Simulation summary

Crystal	System	Functional	Remark	Result
bare Co(0001)	surface Co atom (bonded to 9 Co, and to Cl of the adsorbate; 0.1 Å above the adsorbate-free surface's top heavy atom; one of 3 alike) beside reacted AlMe2Cl (split into CH3Al (on Co), CH3 (on Co) and Cl (on Co)), coverage 1.19 per nm²	PBEsol ΔSCF on r²SCAN+rVV10 geometries	its lab check passed, but had no case like this; other products may be lower; about the mean of a spin-split line	Co 2p3/2 binding energy shift relative to the substrate peak -0.20 eV
clean CoSi<sub>2</sub>(111) surface with Si–Co–Si trilayer termination	surface Co atom (bonded to 6 Si, and to S of the adsorbate; level with the adsorbate-free surface's top heavy atom) beside reacted SF6 (split into F3S (on Co) and 3 × F (on Si)), adsorbed at an areal density of 0.91/nm²	r²SCAN ΔSCF on r²SCAN+rVV10 geometries	its lab check passed, but had no case like this; other products may be lower	Co 2p3/2 binding energy shift relative to the substrate peak 0.87 eV; Co 2p3/2 CLS in the initial-state approximation, relative to the substrate peak 0.90 eV; core-hole screening contribution to the Co 2p3/2 BE shift relative to the substrate signal -0.03 eV